Simulation summary

PBE+D3(BJ) predicts that rhombohedral Ta2SSe3 in R3m (-3% equibiaxial strain in (0001)) has a strain perpendicular to the (0001) plane of 1.029 %.